First-principles data

Task: estimate the RPBE//rev-vdW-DF2 result for detachment of acac from SiH2 in SiH2OC(CH3)(CHC(CH3)(O))* on Ru(0001), with both fragments remaining adsorbed (acac: acetylacetonate).
Answer: barrier height from the adsorbed reactant to the transition state 0.47 eV

Task: estimate the rev-vdW-DF2 result for the reaction Rh(EtCp)(cod)* → Rh(cyclo[CCH2CH2CHCHCH2CH2CH])(EtCp)* + H* on Rh(211) (cod: 1,5-cyclooctadiene) (remark: this method missed its lab check).
Answer: barrier height from the adsorbed reactant to the transition state 0.47 eV and ETS relative to the gas-phase reactant -2.77 eV

Task: estimate the optB88-vdW//rev-vdW-DF2 result for the reaction Ni(Me-amd)2* → Ni(CH3NC(CH3)NCH2)(Me-amd)* + H* on Al/Ni-terminated NiAl(110) (Me-amd: N,N'-dimethylacetamidinate) (remark: the same calculation in rev-vdW-DF2 missed its lab check).
Answer: barrier height from the adsorbed reactant to the transition state 1.26 eV and ETS relative to the gas-phase reactant -2.25 eV

Q: What does rev-vdW-DF2 give for Ti(NH2)F2* dissociation to Ti(NH)F2* + H* on the TiN(100) surface exposing both N and Ti (remark: this method missed its lab check)?
A: The barrier height from the adsorbed reactant to the transition state is 0.90 eV.

Q: What does r2SCAN+rVV10//rev-vdW-DF2 give for the elementary reaction SiCl2SiCl3* → SiCl3* + SiCl2* on the Sc–Si termination of ScSi(010) (indices for a cell with c < a < b) (remark: the same calculation in rev-vdW-DF2 missed its lab check; a bond is so stretched that an adsorbate may be little more than its pieces; only an estimate, as no saddle converged; further bonds break past the saddle)?
A: The barrier height from the adsorbed reactant to the transition state is 0.36 eV.

Task: estimate the r2SCAN+rVV10//rev-vdW-DF2 result for the ligand dissociation step on Ir(111) (SiHOC(CF3)(CHC(CF3)(O))* → hfac* + SiH*) (hfac: hexafluoroacetylacetonate) (remark: the same calculation in rev-vdW-DF2 missed its lab check).
Answer: barrier height from the adsorbed reactant to the transition state 0.73 eV

Task: estimate the optB88-vdW//rev-vdW-DF2 result for CCCHO* → HCO* + C2* on Mo(110) (remark: the same calculation in rev-vdW-DF2 missed its lab check).
Answer: barrier height from the adsorbed reactant to the transition state 0.89 eV

Q: What does r2SCAN+rVV10//rev-vdW-DF2 give for the reaction SiBrCH3* → CH3* + SiBr* on Si-terminated TaSi2(10-12) (remark: the same calculation in rev-vdW-DF2 missed its lab check; a lower path, on which other bonds change too, may exist)?
A: The barrier height from the adsorbed reactant to the transition state is 1.37 eV.

Task: estimate the r2SCAN+rVV10//rev-vdW-DF2 result for CH4(ads) → CH3(ads) + H(ads) on Si-terminated IrSi(011) (axes b < a < c) (remark: the same calculation in rev-vdW-DF2 missed its lab check).
Answer: barrier height from the adsorbed reactant to the transition state 0.95 eV and ETS relative to the gas-phase reactant 0.76 eV

Task: estimate the RPBE//rev-vdW-DF2 result for the reaction Ti(CH3CH(CH2)CH3)Cl3* → TiCl3* + CH3CH(CH2)CH3* on Al-terminated γ-TiAl(110).
Answer: barrier height from the adsorbed reactant to the transition state 0.56 eV

Q: What does optB88-vdW//rev-vdW-DF2 give for the reaction MoH* → Mo* + H* on Si-terminated tetragonal MoSi2(112) (remark: the same calculation in rev-vdW-DF2 missed its lab check; the barrier may be too low, as DFT didn't follow the whole path)?
A: The barrier height from the adsorbed reactant to the transition state is 0.71 eV.

Q: What does RPBE//rev-vdW-DF2 give for SiH3N(CH3)2* dissociation to SiH2N(CH3)2* + H* on the NiSi(111) surface exposing both Ni and Si (remark: the saddle has no imaginary mode on a rigid slab; it probably has a faster way to split; the saddle is mainly another motion than the bond's breaking)?
A: The barrier height from the adsorbed reactant to the transition state is 0.12 eV and the ETS relative to the gas-phase reactant is 0.03 eV.

Task: estimate the optB88-vdW//rev-vdW-DF2 result for the reaction CHCC* → CH* + C2* on Ni-terminated δ-Ni2Si(100) (axes b < a < c) (remark: the same calculation in rev-vdW-DF2 missed its lab check).
Answer: barrier height from the adsorbed reactant to the transition state 1.47 eV

Task: estimate the optB88-vdW//rev-vdW-DF2 result for Al(CH3CH(CH3)O)I2* → AlI2* + CH3CH(CH3)O* on the Al-terminated Al3Ti(110) surface (remark: the same calculation in rev-vdW-DF2 missed its lab check).
Answer: barrier height from the adsorbed reactant to the transition state 0.83 eV and ETS relative to the gas-phase reactant -2.14 eV

Task: estimate the rev-vdW-DF2 result for SiHF2* dissociation to SiF2* + H* on the CoSi2(110) surface exposing both Co and Si (remark: this method missed its lab check).
Answer: barrier height from the adsorbed reactant to the transition state 0.11 eV

Q: What does optB88-vdW//rev-vdW-DF2 give for the reaction CH3NC(CH3)NCH2* → CH3NC(CH3)NCH* + H* on Al/Co-terminated CoAl(110) (remark: the same calculation in rev-vdW-DF2 missed its lab check)?
A: The barrier height from the adsorbed reactant to the transition state is 0.28 eV and the ETS relative to the gas-phase reactant is -2.67 eV.

Task: estimate the RPBE//rev-vdW-DF2 result for the bond scission of adsorbed SiIOCH(CH3)2 that gives CH3CH(CH3)O* and SiI* on Si-terminated C54-type TiSi2(111).
Answer: barrier height from the adsorbed reactant to the transition state 1.04 eV

Q: What does r2SCAN+rVV10//rev-vdW-DF2 give for Rh(C2H5)Cl2* dissociation to Rh(C2H4)Cl2* + H* on the RhAl(110) surface exposing both Al and Rh (remark: the same calculation in rev-vdW-DF2 missed its lab check)?
A: The barrier height from the adsorbed reactant to the transition state is 0.91 eV.

Task: estimate the optB88-vdW//rev-vdW-DF2 result for the surface step AlH2(N(CH3)2)* → AlH(N(CH3)2)* + H* on the Al/Sc-terminated Al3Sc(111) surface (remark: the same calculation in rev-vdW-DF2 missed its lab check).
Answer: barrier height from the adsorbed reactant to the transition state 0.38 eV and ETS relative to the gas-phase reactant -1.68 eV

Task: estimate the rev-vdW-DF2 result for SiClI2(ads) → SiI2(ads) + Cl(ads) on Si-terminated PtSi(011) (axes b < a < c) (remark: this method missed its lab check; a bond is so stretched that an adsorbate may be little more than its pieces; an earlier saddle may be higher; further bonds break past the saddle).
Answer: barrier height from the adsorbed reactant to the transition state 0.04 eV

Q: What does r2SCAN+rVV10//rev-vdW-DF2 give for MoO(NH2)Cl3* → MoO(NH)Cl3* + H* on the Mo/N-terminated β-Mo2N(001) surface (remark: the same calculation in rev-vdW-DF2 missed its lab check)?
A: The barrier height from the adsorbed reactant to the transition state is 1.68 eV.

Task: estimate the r2SCAN+rVV10//rev-vdW-DF2 result for the reaction Ta(CH3NCH2)(N(CH3)2)* → Ta(N(CH3)2)* + CH3NCH2* on N-terminated ε-TaN(10-11) (remark: the same calculation in rev-vdW-DF2 missed its lab check).
Answer: barrier height from the adsorbed reactant to the transition state 0.92 eV

Q: What does optB88-vdW//rev-vdW-DF2 give for loss of one H atom from adsorbed CH3CCH to the surface, forming CH2CCH* and H*, on Al-terminated RuAl(100) (remark: the same calculation in rev-vdW-DF2 missed its lab check; the program warned about an electronic state)?
A: The barrier height from the adsorbed reactant to the transition state is 1.52 eV.

Q: What does r2SCAN+rVV10//rev-vdW-DF2 give for loss of one H atom from adsorbed COH to the surface, forming CO* and H*, on Si-terminated NbSi2(10-12) (remark: the same calculation in rev-vdW-DF2 missed its lab check)?
A: The barrier height from the adsorbed reactant to the transition state is 0.53 eV.